First-principles data

## single gas-phase pair of neutral Ti and Ta atoms, spin treatment: unrestricted, state: lowest found
scalar-relativistic LDA results
remark: unlike r2SCAN's
net number of unpaired spins at a separation of 1.6 Å: 3

## amorphous In-Zn oxide (In:Zn = 2:1), metal atom (of those within 4 Å) whose 1s level changes most at an O vacancy (charge +2)
r2SCAN ΔSCF results
remark: not checked against measurements; a learned potential made the glass; some sites include a lasting rearrangement of the glass
1-sigma scatter of the In 3d core-electron binding energy shift (ΔCEBE) across 5 sites where the atom concerned is indium: 0.11 eV

## bixbyite In$_{2}$O$_{3}$, Ge$_{In}$, indium site of S$_{6}$ point symmetry, charge q = +1, scattering from mobile carriers omitted, [defect] = 1 × 10²⁶ m⁻³
r2SCAN + T-matrix and Boltzmann transport results
remark: this method missed its lab check on dopants that give free carriers; the defect's scattering is probably a little low
average phonon-defect relaxation rate 1/τ at 0.5 THz, force-constant change only: 0.0055 ns⁻¹
average phonon-defect relaxation rate 1/τ at 1 THz, force-constant change only: 0.077 ns⁻¹
average phonon-defect relaxation rate 1/τ at 1.5 THz, force-constant change only: 0.39 ns⁻¹
average phonon-defect relaxation rate 1/τ at 2 THz, force-constant change only: 1.4 ns⁻¹
average phonon-defect relaxation rate 1/τ at 3 THz, force-constant change only: 15 ns⁻¹
average phonon-defect relaxation rate 1/τ at 4 THz, force-constant change only: 29 ns⁻¹

## hexagonal BaZnGe [P6$_{3}$/mmc, #194], r2SCAN lattice parameters and atomic positions
r2SCAN+SOC + Boltzmann transport with a constant mean free path results
remark: the same calculation in r2SCAN missed its lab check; the mean Hall coefficient's sign depends on the scattering that is assumed; so anisotropic that a polycrystal's value can lie far from the mean
ordinary Hall coefficient R$_{0}$ at 295 K in a weak field parallel to a (negative for electron-like carriers): -30.8 ×10⁻¹⁰ m³/C
295 K low-field ordinary Hall coefficient (B along c, electrons negative, holes positive): 11.7 ×10⁻¹⁰ m³/C
low-field ordinary Hall constant at 295 K, averaged over field directions (positive if hole-like): -16.7 ×10⁻¹⁰ m³/C

## diamond-cubic Ge [Fd-3m], interstitial C, net spin 0 μB at charge 0 and 1 μB at charge -1
DFT (r2SCAN) results
remark: the spin is unsure
total mass-weighted distortion ΔQ (0/-1): 8.88 amu^½ Å
maximum ionic displacement between the 0 and -1 charge states: 0.69 Å

## reaction CNH2* → NH2* + C* on Si-terminated HfSi(210) (axes b < c < a)
optB88-vdW//rev-vdW-DF2 results
remark: not checked against measurements; the surface itself rearranges
reaction energy relative to isolated adsorbed species, without coadsorbate interactions: 0.17 eV

## gaseous GeCl⁻, triplet, anion of: chlorogermylidyne radical
ωB97M-V//ωB97X-D3(BJ) results
remark: the singlet is spin-contaminated, so the true gap is probably about twice this
electronic energy difference (singlet minus triplet): 0.22 eV

## hexagonal La$_{2}$O$_{3}$, H$_{i}$-O$_{i}$, lowest-energy configuration for each charge state
hybrid DFT (HSE06) results
remark: the same atoms are lower as another defect; the pair may not be bound; the supercell may bias an open shell's anisotropy; not checked against measurements
thermodynamic transition level ε(+2/+1) relative to the valence band maximum at a hydrostatic volumetric strain of -1.5%: 0.406 eV
thermodynamic transition level ε(+2/+1) relative to the valence band maximum at a hydrostatic volumetric strain of +1.5%: 0.471 eV
Fermi level above E$_{V}$ at which the stable charge state changes between +2 and +1, with -2% biaxial strain in the (001) plane: 0.390 eV
Fermi level above E$_{V}$ at which the stable charge state changes between +2 and +1, with +2% biaxial strain in the (001) plane: 0.377 eV
defect level E(+2/+1) − E$_{v}$ in the most stable orientation, uniaxially stressed along [100] to -1% strain: 0.395 eV
defect level E(+2/+1) − E$_{v}$ in the most stable orientation, uniaxially stressed along [100] to +1% strain: 0.420 eV